compound  system  method  remark  result
C at the (11-21)[1-100] symmetric tilt grain boundary in hcp Ru  1.19 solute atoms per nm²  DFT-PBEsol  the same calculation in r2SCAN missed its lab check  segregation energy from its most stable site in bulk Ru (negative if bound) (most stable site) -0.32 eV
aqueous oxidation of the Si-Si bond of SiF-Si at a corner of a ten-atom cage cut from silicon and capped with H, as on a (111) face (a cluster model of silicon) by HO2⁻  3 additional explicit water molecules, 1 M etchant, stepwise oxidation  r2SCAN-D4/SMD//B3LYP-D4  this method missed its lab check; no saddle was found, so a constrained structure stands in for it  Gibbs energy of the second transition state relative to the separated reactants (Si-Si breaks, 25 °C) 19.6 kJ/mol
clean Rh(111)  C atom (bonded to 3 H and Si; C-Si 1.89 Å) of intact adsorbed SiMe4, at a coverage of 1.01/nm²  RPBE ΔSCF on r2SCAN+rVV10 geometries  not checked against measurements  core-level C 1s binding-energy shift (relative to C bonded to 3 H and Si in gaseous SiMe4, after adding the adsorbate-free surface's work function) -1.43 eV
tetragonal P42/nmc Hf₀.₅Zr₀.₅O₂ with Ce substituting 6.25% of the cations  epitaxially strained to the (001) plane of the polar phase at -1% biaxial strain, in its own lowest-energy orientation, single Hf₁₅Zr₁₅Ce₂O₆₄ SQS  r2SCAN+rVV10  not checked against measurements  mean optical permittivity 5.07
OH-terminated 4H-SiC(0001) (one OH per surface Si atom)  reaction O-H* + Ru(EtCp)2 → O-Ru(EtCp)* + EtCpH (Ru(EtCp)2 = bis(ethylcyclopentadienyl)ruthenium), 0.98 nm² supercell  r2SCAN+rVV10  not checked against measurements; on the hexagonally stacked one of this polytype's two terraces  reaction energy (from the separated reactants to the separated products) 1.50 eV
SiH₂Cl₂ on CH₂CHCH₂-covered, Si-terminated CoSi₂(111) (CH₂CHCH₂ coverage 6.3 nm⁻²)  surface cell area 1.12 nm²  r2SCAN+rVV10//rev-vdW-DF2  the same calculation in rev-vdW-DF2 missed its lab check on clean surfaces; the surface itself rearranges; the search may have missed a lower arrangement of the layer  adsorption energy (negative if bound) -0.43 eV; change in adsorption energy from the clean surface (positive if weaker) -0.07 eV
CH₃C(CH₂)NH₂ adsorbate on the aluminum-terminated (001) face of θ-CuAl₂  -  optB88-vdW//rev-vdW-DF2  the same calculation in rev-vdW-DF2 missed its lab check  adsorption energy (negative if bound) -1.89 eV; formation energy (against CH4(g), NH3(g) and H2(g)) 1.33 eV
SiO₂(101) (α-cristobalite, 4.9 single silanols/nm²)  band of the antisymmetric C-H stretch of CH3 bonded to N (the 3rd highest in wavenumber of 3 such; 2 modes per cell) at the reacting site after the step O-H* + Mo(NtBu)2(NMe2)2 → O-Mo(NtBu)2(NMe2)* + HNMe2, cell area 1.6 nm²  r2SCAN+rVV10  such values missed their lab check in r2SCAN+rVV10; the product may have lower forms  harmonic wavenumber (intensity-weighted mean) 3023 cm-1; anharmonic wavenumber (Morse estimate) 2888 cm-1; harmonic wavenumber with D in place of H 2237 cm-1